Simulation summary

- RbScO2 [R-3m], absolute temperature 600 K: r²SCAN phonon frequency below which 50% of the heat is carried 91 cm-1, phonon frequency below which 90% of the heat is carried 298 cm-1
- KDyS2 [R-3m], absolute temperature 600 K: r²SCAN+rVV10 phonon frequency below which 50% of the heat is carried for a grain size of 100 nm 73 cm-1, phonon frequency below which 90% of the heat is carried for a grain size of 100 nm 133 cm-1